Computed values

At the r2SCAN with HSE06 band edges level, Tm on the Ca site (TmCa) in Ca<sub>3</sub>SbBO<sub>3</sub> (space group P6<sub>3</sub>/mmc) (2b position, fractional coordinates 0, 0, 0.25, optimal growth conditions for forming the defect) (remark: further charges may be stable) shows a defect formation enthalpy with the Fermi energy at midgap of 0.90 eV. At the r2SCAN+rVV10 with HSE06 band edges level, WMoS4 (space group P-6m2) (remark: only lower bounds) shows a p-type pinning level above the valence band edge of -1.69 eV and a depth of the n-type pinning level below E<sub>C</sub> of -1.20 eV.